First-principles data

- CdZnS2 (R3m), (11-20) surface, 8.0 Å film: DFT (LDA) (remark: doubtful: it includes the strain energy of another functional's geometry) E_surf 0.58 J/m2